Simulation summary

MgCu2SiTe4 (I-42m)
functional: r2SCAN+rVV10 and r2SCAN
highest longitudinal piezoelectric constant e: 0.03 C/m2
maximum longitudinal piezoelectric strain constant: 0.5 pC/N
largest shear piezoelectric modulus d: 1.2 pC/N
hydrostatic piezoelectric strain coefficient (magnitude): 0.0 pC/N
maximum longitudinal piezoelectric voltage coefficient: 5.6 mV m/N
max. thickness-mode k²: 0.0 %

dibismuth tetroxide (BiO2) (Pmc21)
functional: r2SCAN meta-GGA
highest longitudinal piezoelectric constant e: 0.31 C/m2
maximum longitudinal piezoelectric strain constant: 10.4 pC/N
largest shear piezoelectric modulus d: 22.1 pC/N
maximum longitudinal piezoelectric voltage coefficient: 85.6 mV m/N
max. thickness-shear k²: 3.3 %
maximum e31,f: 0.30 C/m2

indium(II) sulfide (InS) (P-6m2)
functional: r2SCAN+rVV10 and r2SCAN
highest longitudinal piezoelectric constant e: 0.01 C/m2
maximum longitudinal piezoelectric strain constant: 0.2 pC/N
largest shear piezoelectric modulus d: 0.5 pC/N
hydrostatic piezoelectric strain coefficient (magnitude): 0.0 pC/N
maximum longitudinal piezoelectric voltage coefficient: 2.7 mV m/N
max. thickness-mode k²: 0.0 %

ScCuAs2O7 (C2)
functional: r2SCAN meta-GGA
highest longitudinal piezoelectric constant e: 0.82 C/m2
hydrostatic piezoelectric strain coefficient (magnitude): 1.3 pC/N
maximum longitudinal piezoelectric voltage coefficient: 81.2 mV m/N
max. thickness-mode k²: 3.7 %
max. thickness-shear k²: 14.7 %
maximum e31,f: 1.87 C/m2

LuY15O24 (C2)
functional: r2SCAN meta-GGA
highest longitudinal piezoelectric constant e: 0.03 C/m2
maximum longitudinal piezoelectric strain constant: 0.1 pC/N
largest shear piezoelectric modulus d: 0.3 pC/N
hydrostatic piezoelectric strain coefficient (magnitude): 0.1 pC/N
maximum longitudinal piezoelectric voltage coefficient: 1.3 mV m/N
max. thickness-mode k²: 0.0 %

Sr2MgBiSb (strontium magnesium bismuth antimonide) (Cmc21)
functional: r2SCAN+rVV10 and r2SCAN
highest longitudinal piezoelectric constant e: 0.46 C/m2
maximum longitudinal piezoelectric strain constant: 20.9 pC/N
largest shear piezoelectric modulus d: 30.7 pC/N
hydrostatic piezoelectric strain coefficient (magnitude): 5.5 pC/N
maximum longitudinal piezoelectric voltage coefficient: 141 mV m/N
max. thickness-mode k²: 4.0 %

Ba2ZnP2 (barium zinc phosphide) (Cmc21)
functional: r2SCAN+rVV10 and r2SCAN
highest longitudinal piezoelectric constant e: 0.52 C/m2
maximum longitudinal piezoelectric strain constant: 23.8 pC/N
largest shear piezoelectric modulus d: 42.5 pC/N
hydrostatic piezoelectric strain coefficient (magnitude): 1.3 pC/N
maximum longitudinal piezoelectric voltage coefficient: 140 mV m/N
max. thickness-mode k²: 2.8 %

AlSr2SbTe5 (Cmc21)
functional: r2SCAN+rVV10 and r2SCAN
highest longitudinal piezoelectric constant e: 0.60 C/m2
hydrostatic piezoelectric strain coefficient (magnitude): 6.7 pC/N
max. thickness-mode k²: 1.1 %